DFT results

1. the gas-phase dissociative ionization e⁻ + FeF(CO)4 → Fe(CO)4⁺ + F + 2 e⁻: PBE0-D3(BJ)//ωB97X-D3(BJ) (remark: not checked against measurements; a ground state's spin is unsure) thermochemical threshold energy at 0 K 10.94 eV
2. dissociative electron attachment to gas-phase IrBr(CO)₃ yielding Ir(CO)₃⁻ + Br: PBE0-D3(BJ)//ωB97X-D3(BJ) (remark: not checked against measurements) thermochemical threshold energy at 0 K 0.89 eV
3. the gas-phase dissociative electron attachment e⁻ + SO3 → SO2 + O⁻: B2GP-PLYP-D3(BJ)//ωB97X-D3(BJ) (remark: not checked against measurements) thermochemical threshold energy at 0 K 2.00 eV
4. gas-phase ion-pair formation e⁻ + SnMe(OMe)2 → SnMe(OMe)⁻ + OCH3⁺ (rearranged) + e⁻: ωB97M-V//ωB97X-D3(BJ) (remark: not checked against measurements) thermochemical threshold energy at 0 K 8.28 eV
5. the gas-phase dissociative electron attachment e⁻ + As(tBu) → As⁻ + tBu: ωB97M-V//ωB97X-D3(BJ) (remark: not checked against measurements) thermochemical threshold energy at 0 K 1.27 eV
6. the gas-phase dissociative electron attachment e⁻ + TiCp(NH2)2 → Ti(NH2)2 + Cp⁻: r2SCAN-D4//ωB97X-D3(BJ) (remark: not checked against measurements) thermochemical threshold energy at 0 K 2.41 eV
7. the gas-phase dissociative ionization e⁻ + TaOBr → TaO + Br⁺ + 2 e⁻: B2GP-PLYP-D3(BJ)//ωB97X-D3(BJ) (remark: not checked against measurements; a ground state's spin is unsure) thermochemical threshold energy at 0 K 15.39 eV
8. gas-phase electron-impact dissociative ionization TaCl₅(AsH₃) + e⁻ → Cl⁺ + TaCl₄(AsH₃) + 2e⁻: PBE0-D3(BJ)//ωB97X-D3(BJ) (remark: not checked against measurements) thermochemical threshold energy at 0 K 16.64 eV